Sc$_6$O (space group No. 162)
functional: MVS
computed bandgap energy: 0.00 eV

Li$_3$Mg$_2$BiO$_6$ (space group No. 12)
functional: HSE06
computed direct gap E$_g$,dir: 4.143 eV

GaAlSb$_2$ (space group No. 31)
functional: LDA
average electron effective mass: 0.14 mₑ

CaCuPtSi$_2$ (space group No. 119)
functional: vdW-DF3-opt1
V/N: 16.6 Å^3/atom

Ag$_2$SnSe$_3$ (space group No. 44)
functional: r²SCAN
density of states within about 0.2 eV of the Fermi energy: 0.060 states/eV per atom

CeOBr (space group No. 129)
functional: MACE-MPA-0 (machine-learned potential)
minimum optical phonon frequency ω$_{min}$ at the Γ point (imaginary modes negative): 91.76 1/cm

Ga$_7$P$_2$As$_2$Sb$_3$ (space group No. 160)
functional: PET-OMat-S (machine-learned potential)
formation energy: -0.22 eV per atom

SnSSe (space group No. 109), +0.5% uniaxial strain along [110]
functional: BLYP
V/N: 28.5 Å^3/atom

B2AsN (space group P-4m2), +1% biaxial strain in the (001) plane
functional: rev-vdW-DF2
V/N: 9.8 Å^3/atom

cubic CdTe, +1% biaxial strain in the (111) plane
functional: r²SCAN
E$_{strain}$: 1.354 meV atom⁻¹
average of the two in-plane principal stresses (tension taken as positive): 0.710 GPa

La$_2$TiNbGe$_2$ (space group No. 115), +2% biaxial strain in the (001) plane
functional: r²SCAN
density of states within about 0.2 eV of the Fermi energy: 0.943 states/eV per atom
E$_{strain}$: 8.359 meV atom⁻¹
average of the two in-plane principal stresses (tension taken as positive): 2.424 GPa

CaCd2Al2Se6 (space group P1), on the lattice of CaMg2Al2Se6
functional: HSE06
computed direct gap E$_g$,dir: 2.713 eV

RbIF$_6$ (space group No. 148)
functional: PBEsol
average electron effective mass: 2.75 mₑ

GaAl$_5$N$_5$P (space group No. 156), +3% biaxial strain in the (0001) plane, other dimensions held
functional: HSE12
computed bandgap energy: 0.00 eV

AgCuIn$_2$SeS$_3$ (space group No. 1)
functional: MACE-MPA-0 (machine-learned potential)
V/N: 24.4 Å^3/atom

Mg$_3$Zn$_2$O$_5$ (space group No. 12)
functional: HSE06
computed direct gap E$_g$,dir: 4.790 eV

GaAl2BN4 (space group R3m)
functional: PET-OMat-S (machine-learned potential)
minimum optical phonon frequency ω$_{min}$ at the Γ point (imaginary modes negative): 123.2 1/cm

KLi$_2$P (space group No. 59)
functional: HSE06
formation energy: -0.61 eV per atom

Hf$_4$AuZn (space group No. 65)
functional: r²SCAN
formation energy: -0.33 eV per atom

Mg$_4$Pt$_3$AuGa$_2$ (space group No. 5), +3% biaxial strain in the (001) plane
functional: r²SCAN
longest Mg bond length in the first coordination shell: 3.373 Å
ε$_⊥$ (normal to the (001) plane): -2.678 %

Nb3W2V (space group P4/mmm)
functional: SevenNet-0 (machine-learned potential)
formation energy: -0.08 eV per atom

L21 TiCo$_2$Al, +2% uniaxial strain along [110]
functional: EAM (force field)
remark: doubtful
V/N: 13.9 Å^3/atom

PdNb2S4Se2 (space group C2/m), +1% uniaxial strain along [010]
functional: HSE06+D3(BJ)
computed bandgap energy: 0.00 eV

TaIrNi (space group P63/mmc)
functional: LDA
formation energy: -0.51 eV per atom